N$_{2}$H$_{4}$ adsorbed on the Ir(211) surface with 1.6 preadsorbed EtCp ligands per nm², surface cell area 1.82 nm² | rev-vdW-DF2 (remark: this method missed its lab check on clean surfaces) | chemisorption or physisorption energy (negative if bound) -1.64 eV